Computed values

formula	symmetry	functional	formation energy [eV/atom]
Nb3CN2	Amm2, No. 38	PET-OMat-S (machine-learned potential)	-0.78